Computed values

crystal & space group & case & theory & refractive index at 589 nm (for photon energies below the direct gap) & Δn at 589 nm (for hν < direct Eg) \\
\hline
Sc2S3 & Fddd & gap: G0W0, wavelength: 589, thickness: 500 & r²SCAN with independent particles and G0W0's gap, at 589 nm & 2.69 & 0.010 \\
pyrochlore La2Hf2O7 & Fd-3m & gap: HSE06, wavelength: 589, thickness: 500 & r²SCAN with independent particles and HSE06's gap, at 589 nm & 2.03 & 0.000 \\
AgBiW2O8 & C2/m & gap: own, wavelength: 589, thickness: 500 & r²SCAN with independent particles and r²SCANh's gap, at 589 nm & 2.36 & 0.130 \\
ordered Ba0.25Sr0.75TiO3 & P4/mmm & gap: own, wavelength: 589, thickness: 500 & r²SCAN with independent particles and r²SCANh's gap, at 589 nm & 2.38 & 0.002 \\
chalcopyrite LiGaTe2 & - & gap: HSE06, wavelength: 589, thickness: 500 & r²SCAN with independent particles and HSE06's gap, at 589 nm & 2.88 & 0.072 \\
Mn5O8 & C2/m & gap: HSE06, wavelength: 589, thickness: 50 & r²SCAN+U with independent particles and HSE06's gap, at 589 nm & 2.69 & 0.298 \\
Ca2V3O8 & C2/m & gap: HSE06, wavelength: 589, thickness: 50 & r²SCAN+U with independent particles and HSE06's gap, at 589 nm & 2.22 & 0.413 \\
Rb2HfO3 & Cmcm & gap: HSE06, wavelength: 589, thickness: 500 & r²SCAN with independent particles and HSE06's gap, at 589 nm & 1.772 & 0.046 \\
Ba2MgH6 & P-3m1 & gap: G0W0, wavelength: 589, thickness: 500 & r²SCAN with independent particles and G0W0's gap, at 589 nm & 2.00 & 0.023 \\
La2Sn2O7 & Fd-3m & gap: HSE06, wavelength: 589, thickness: 500 & r²SCAN with independent particles and HSE06's gap, at 589 nm & 2.02 & 0.000 \\
Ni2InNbO6 & R3 & gap: HSE06, wavelength: 589, thickness: 500 & r²SCAN+U with independent particles and HSE06's gap, at 589 nm & 2.217 & 0.066 \\
1:2 ordered perovskite Ba3MgTa2O9 & - & gap: HSE06, wavelength: 589, thickness: 500 & r²SCAN with independent particles and HSE06's gap, at 589 nm & 2.073 & 0.019 \\